[r2SCAN] LuIr3B2 in P6/mmm, No. 191 (remark: not checked against measurements; the lattice has imaginary phonons at 295 K in one or more functionals): area fraction of open FS sheets = 25 %, contribution of closed electron sheets to the total Fermi surface area = 24 %, closed hole pockets, proportion of FS area = 50 %